Simulation summary

An O atom (bonded to 1 Ga and 2 Zn; 3.78 Å from the defect) at an O vacancy (charge +2; the missing O was bonded to 2 Ga and 1 Zn; nearest metals Ga at 2.2 Å, Zn at 2.3 Å, Ga at 2.6 Å, Zn at 3.0 Å and Ga at 3.3 Å) in amorphous InGaZnO4 of low density (5.24 g/cm³) was studied in HSE06 on r2SCAN geometries (remark: such values missed their lab check; a learned potential made the glass; the structure isn't a minimum in HSE06; includes a lasting rearrangement of the glass), where its ¹⁷O C_Q equals 5.78 MHz.